Compound	Space group	System	Functional	Result
ordered Cd₀.₂₅Zn₀.₇₅Te	No. 156	(0001)-plane biaxial strain: +1.2%	bond-order (force field)	strain energy per atom 1.965 meV per atom; average of the two in-plane principal stresses (tension taken as positive) 0.889 GPa
ordered Mo₀.₂₅W₀.₇₅Se₁.₅Te₀.₅	-	two-dimensional (2D) nanosheet, uniaxially strained in-plane by -1%, normal to a shortest lattice vector	Stillinger-Weber (force field)	strain energy per atom 1.110 meV per atom; uniaxial stress (tension positive) -1.100 N/m
Co2SiO4	Fd-3m	+1.6% biaxial strain in the (110) plane	rigid-ion Morse (force field)	strain energy per atom 5.055 meV per atom; average of the two in-plane principal stresses (tension taken as positive) 5.107 GPa
WS2	P63/mmc	+1.5% biaxial strain in the (0001) plane	PET-MAD-S 1.6+D3(BJ) (machine-learned potential)	strain energy per atom 8.325 meV per atom; average of the two in-plane principal stresses (tension taken as positive) 4.883 GPa
ErMo₄Nb	No. 216	ε_[110] = +2%, uniaxial	SevenNet-l3i5 (machine-learned potential)	strain energy per atom 2.094 meV per atom; σ (uniaxial, tension positive) 1.886 GPa
Ta₂TiW₃	No. 10	+2.4% biaxial strain in (100), no Poisson relaxation	EAM (force field)	strain energy per atom 29.08 meV per atom; average of the two in-plane principal stresses (tension taken as positive) 10.99 GPa
ordered HgS₀.₆Se₀.₂Te₀.₂	No. 160	-4.5% biaxial strain in (0001), no Poisson relaxation	CHGNet 0.3.0 (machine-learned potential)	strain energy per atom 37.47 meV per atom; average of the two in-plane principal stresses (tension taken as positive) -5.248 GPa
FeCoPtNi	Pmmm	+0.75% uniaxial strain along [010]	EAM (force field)	strain energy per atom 0.152 meV per atom; σ (uniaxial, tension positive) 0.550 GPa
FeNi₂Pt	No. 187	ε_[1-100] = +2.4%, uniaxial	MACE-MPA-0 (machine-learned potential)	strain energy per atom 4.065 meV per atom; σ (uniaxial, tension positive) 4.412 GPa
Fe₁₂PdPt₃	No. 139	ε_[001] = -1%, uniaxial	EAM (force field)	strain energy per atom 0.096 meV per atom; σ (uniaxial, tension positive) -0.218 GPa
ordered Ge₀.₃₇₅Si₀.₆₂₅	No. 38	(100)-plane biaxial strain: -1%	SevenNet-0 (machine-learned potential)	strain energy per atom 1.909 meV per atom; average of the two in-plane principal stresses (tension taken as positive) -1.456 GPa
ordered ZnGa₁.₅Al₀.₅O₄	No. 166	(0001)-plane biaxial strain: +0.75%	MACE-MPA-0 (machine-learned potential)	strain energy per atom 1.278 meV per atom; average of the two in-plane principal stresses (tension taken as positive) 2.560 GPa
MnFeCo	P3m1	+2.4% uniaxial strain along [11-20], other dimensions held	MACE-MPA-0 (machine-learned potential)	strain energy per atom 4.364 meV per atom; σ (uniaxial, tension positive) 5.000 GPa
AuSn₂	No. 139	(001)-plane biaxial strain: -2.4%	DFT-PBE	strain energy per atom 7.312 meV per atom; average of the two in-plane principal stresses (tension taken as positive) -1.964 GPa
MgO₆Zn₅	No. 8	(001)-plane biaxial strain: +0.8%	SevenNet-l3i5 (machine-learned potential)	strain energy per atom 0.806 meV per atom; average of the two in-plane principal stresses (tension taken as positive) 1.299 GPa
SnSiGe2	P3m1	-1.2% uniaxial strain along [11-20]	DFT-r2SCAN	strain energy per atom 1.346 meV per atom; σ (uniaxial, tension positive) -1.379 GPa
AlO₂Rb	No. 227	(001)-plane biaxial strain: +1.6%	RPBE	strain energy per atom 2.296 meV per atom; average of the two in-plane principal stresses (tension taken as positive) 1.345 GPa
Cu12As4S13	I-43m	+1% biaxial strain in the (001) plane	PET-OMAD-S (machine-learned potential)	strain energy per atom 0.947 meV per atom; average of the two in-plane principal stresses (tension taken as positive) 0.872 GPa
ordered Mg₀.₅Zn₀.₅O	No. 31	ε_[010] = -2%, uniaxial	DFT-PBE	strain energy per atom 2.007 meV per atom; σ (uniaxial, tension positive) -2.381 GPa
SnSi3	P-4m2	+1.8% shear strain between [100] and [001]	GFN1-xTB (tight binding)	strain energy per atom 0.945 meV per atom; shear component of the stress tensor 0.694 GPa
RbCuTiN2	P-4m2	+1.5% uniaxial strain along [001]	DFT-PBEsol	strain energy per atom 1.084 meV per atom
MgZn3O4	I-42m	+1.5% biaxial strain in the (001) plane	rigid-ion Morse (force field)	strain energy per atom 1.104 meV per atom; average of the two in-plane principal stresses (tension taken as positive) 0.958 GPa
MgZnSn2O6	R3	+2.4% biaxial strain in the (0001) plane	DFT-PBEsol	strain energy per atom 13.00 meV per atom; average of the two in-plane principal stresses (tension taken as positive) 7.816 GPa
ordered Sc₀.₄In₀.₄Ga₀.₂N	No. 160	ε_[0001] = +1%, uniaxial	PET-OMat-S (machine-learned potential)	strain energy per atom 1.170 meV per atom; σ (uniaxial, tension positive) 3.241 GPa